Computed values

formula & space group & functional & remark & energy of mixing from MnNi3Se4 and MnNi3Te4 in the P-43m structure [meV/atom] \\
\hline
rhombohedral MnNi$_{3}$Se$_{3}$Te & R3m, No. 160 & DFT (LDA) & doubtful: it includes the strain energy of another functional's geometry & 0.642 \\